AgGaSe1.792S0.208 (I-42d), random-alloy phase | DFT (r2SCAN) | enthalpy of formation -0.55 eV per atom
La3Au3Bi4 (I-43d), (100) surface, ending in half a plane of La2Au2 over 2 Bi, from the bulk band edges | r2SCAN+rVV10 | ionisation energy 4.11 eV
Pr(SO4)Cl (P21/c), (010) surface, ending in O (out of SO2) over Cl, SO (out of SO2), O, O, Pr, Pr, O, O and SO2 | DFT (r2SCAN) (remark: 4f levels left out) | E_SS − E_V (filled surface states) 0.79 eV | azimuthally averaged tensile surface stress 1.4 N/m
Al2Ca4Si2O11 (C2), Ca-site Li, lattice site 2a (0 0 0), growth environment most favourable for its incorporation | r2SCAN with HSE06 band edges (remark: further charges may be stable) | formation energy at the VBM for charge state +1 2.49 eV | formation energy at the VBM for charge state 0 1.66 eV | formation energy at the VBM for charge state -1 3.08 eV